Simulation summary

According to r2SCAN-D4/SMD//B3LYP-D4, the aqueous oxidation of the Ge-Si bond of Ge(OH)-Si at a corner of a ten-atom cage cut from silicon and capped with H, as on a (111) face, with Si elsewhere (a cluster model of SiGe) by H2O2 (3 additional explicit water molecules, 1 M etchant, stepwise oxidation) (remark: this method missed its lab check) has a ΔG of the reactant complex vs. separated reactants (25 °C) of 16.9 kJ/mol, a relative Gibbs free energy of TS1 (Si-O bond forming and 3 H transfers, 25 °C, separated reactants set to zero) of 57.6 kJ/mol, a free energy at 25 °C of the 1st intermediate, before bond scission, taking the separated reactants as zero of 56.4 kJ/mol, a Gibbs free energy of TS2 (Ge–Si bond cleavage) relative to the separated reactants at 25 °C of 74.1 kJ/mol, a Gibbs free energy of the second intermediate (bond cleaved, nothing in its place) relative to the separated reactants at 25 °C of 58.5 kJ/mol and a Gibbs energy of the third transition state relative to the separated reactants (Ge-O forms, O-O breaks and 2 H transfers, 25 °C) of 58.4 kJ/mol.